Calculated properties

Crystal	Space group	Case	Theory	Result	experiment
cubic BaF2	Fm-3m, no. 225	P = 10 GPa	PET-OMAD-S (machine-learned potential)	mean phonon thermal conductivity κph at a temperature of 300 K 19.36 W m-1 K-1; average lattice thermal conductivity of the isotopically pure crystal at 300 K 19.53 W m-1 K-1	BaF2 (cubic, Fm-3m) at ambient pressure: thermal conductivity = 11.7 W/(m K) (286 K)
ordered Ga0.5Al0.5N	R3m, no. 160	-	PET-OMAD-S (machine-learned potential)	mean phonon thermal conductivity κph at a temperature of 300 K 138.1 W m-1 K-1; phonon thermal conductivity perpendicular to the c-axis at 300 K 153.6 W m-1 K-1; κL along the c axis at 300 K 107.0 W m-1 K-1; average lattice thermal conductivity of the isotopically pure crystal at 300 K 149.2 W m-1 K-1	-
AlAs	-	-	GGA-PBEsol	mean phonon thermal conductivity κph at a temperature of 300 K 73.44 W m-1 K-1; average lattice thermal conductivity of the isotopically pure crystal at 300 K 73.44 W m-1 K-1	thermal conductivity = 84 W/(m K) (sphalerite, 300 K)
zinc-blende AlP	F-43m, no. 216	(001) biaxial strain, ε = +3%	PET-OMAD-S (machine-learned potential)	mean phonon thermal conductivity κph at a temperature of 300 K 78.69 W m-1 K-1; phonon thermal conductivity perpendicular to the c-axis at 300 K 81.19 W m-1 K-1; κL along the c axis at 300 K 73.70 W m-1 K-1; average lattice thermal conductivity of the isotopically pure crystal at 300 K 78.69 W m-1 K-1	unstrained AlP (zincblende, F-43m): thermal conductivity = 90 W/(m K) (298 K), thermal conductivity = 0.9 W/(cm K)
antifluorite Li2O	-	-	PET-OMat-S (machine-learned potential)	mean phonon thermal conductivity κph at a temperature of 300 K 19.99 W m-1 K-1; average lattice thermal conductivity of the isotopically pure crystal at 300 K 20.68 W m-1 K-1	-
Ca2PI	R-3m, no. 166	-	PET-OMat-S (machine-learned potential)	mean phonon thermal conductivity κph at a temperature of 300 K 2.332 W m-1 K-1; phonon thermal conductivity perpendicular to the c-axis at 300 K 2.745 W m-1 K-1; κL along the c axis at 300 K 1.504 W m-1 K-1; average lattice thermal conductivity of the isotopically pure crystal at 300 K 2.342 W m-1 K-1	-
ordered Mg0.5Zn0.5O	P3m1, no. 156	-	PET-OMAD-S (machine-learned potential)	mean phonon thermal conductivity κph at a temperature of 300 K 37.92 W m-1 K-1; phonon thermal conductivity perpendicular to the c-axis at 300 K 41.92 W m-1 K-1; κL along the c axis at 300 K 29.93 W m-1 K-1; average lattice thermal conductivity of the isotopically pure crystal at 300 K 41.12 W m-1 K-1	-
hexagonal La2O3	P-3m1	-1.2% biaxial strain in the (0001) plane	PET-OMat-S (machine-learned potential)	mean phonon thermal conductivity κph at a temperature of 300 K 3.364 W m-1 K-1; phonon thermal conductivity perpendicular to the c-axis at 300 K 3.520 W m-1 K-1; κL along the c axis at 300 K 3.051 W m-1 K-1; average lattice thermal conductivity of the isotopically pure crystal at 300 K 3.365 W m-1 K-1	-
ordered ZnTe0.5S0.5	P-4m2, no. 115	-	PET-MAD-S 1.6 (machine-learned potential)	mean phonon thermal conductivity κph at a temperature of 300 K 13.99 W m-1 K-1; phonon thermal conductivity perpendicular to the c-axis at 300 K 15.07 W m-1 K-1; κL along the c axis at 300 K 11.82 W m-1 K-1; average lattice thermal conductivity of the isotopically pure crystal at 300 K 14.76 W m-1 K-1	-
B3N2As	I-4m2, no. 119	ε_[100] = -1%, uniaxial	PET-MAD-S 1.6+D3(BJ) (machine-learned potential)	mean phonon thermal conductivity κph at a temperature of 300 K 51.21 W m-1 K-1; phonon thermal conductivity perpendicular to the c-axis at 300 K 64.26 W m-1 K-1; average lattice thermal conductivity of the isotopically pure crystal at 300 K 53.17 W m-1 K-1	-
CdTe	-	-	GGA-PBEsol	mean phonon thermal conductivity κph at a temperature of 300 K 6.475 W m-1 K-1; average lattice thermal conductivity of the isotopically pure crystal at 300 K 6.636 W m-1 K-1	thermal conductivity = 5.85 W/(m K) (sphalerite, 300 K)
antifluorite Li2S	Fm-3m, no. 225	-	PET-MAD-S 1.6 (machine-learned potential)	mean phonon thermal conductivity κph at a temperature of 300 K 14.14 W m-1 K-1; average lattice thermal conductivity of the isotopically pure crystal at 300 K 14.83 W m-1 K-1	-